Task: estimate the r²SCAN+U result for Ga3Pu(BO3)4 in C2.
Answer: Js 0.30 T

Task: estimate the r²SCAN+rVV10 result for Ba2ThUS6 in P21/c.
Answer: Js 0.081 T